Calculated properties

1. α-CaF2, interstitial C (C_i): r2SCAN meta-GGA shortest C–F bond length, q = +2 1.45 Å, shortest C–F bond length, q = +1 1.48 Å, shortest C–F bond length, q = 0 1.41 Å, shortest C–F bond length, q = -1 1.53 Å, shortest C–Ca bond length, q = -2 2.26 Å, shortest C–Ca bond length, q = -3 2.14 Å